Simulation summary

The (100) surface of silver(II) sulphate (I-4) (5.9-Å-thick slab) was studied in DFT-LDA, where its γ_surf equals 0.31 J m⁻².

C1 K1 N1 Se1 (P21/c) was studied in DFT (PBEsol), where its volume per atom equals 24.3 Å³ per atom.

The (010) surface of B2 C1 Y1 (Pbam) (6.8-Å-thick slab) was studied in DFT (PBEsol), where its γ_surf equals 2.71 J m⁻².

Within r2SCAN meta-GGA, a niobium atom occupying a hafnium lattice site in Hf1 Pd4 Sc3 (R-3m) (substituted fraction x = 1/4) is found to have an electronic density of states near the Fermi level (within about 0.4 eV) of 0.750 states/eV per atom.

Within HSE06 hybrid DFT, Te substituting for P (site 4 of 4) in SrP3 (C2/m) (1 in 24) is found to have a calculated largest spacing between adjacent energy levels near the Fermi level of 0.423 eV and a calculated occupied-unoccupied gap of 0.000 eV.

An iron atom occupying a calcium lattice site in Ca1 O5 V2 (Pmmn) (substituted fraction x = 1/4) was studied in r2SCAN meta-GGA (remark: not the ground state), where its total spin moment ms of the cell equals 12 μB and its largest on-site spin moment equals 3.628 μB.

A neutral Sb vacancy (next to 1 Al and 3 In) in In6AlP5Sb2 (R3m) (42-atom cell) was studied in Hartree-Fock (remark: doubtful), where its calculated largest spacing between adjacent energy levels near the Fermi level equals 3.856 eV and its calculated occupied-unoccupied gap equals 3.856 eV.

Within r2SCAN meta-GGA, Cd3 Pb1 S3 Se1 (Cm) is found to have an average distance between S and its 3 nearest neighbours of 2.588 Å and an average distance between Se and its 3 nearest neighbours of 2.658 Å.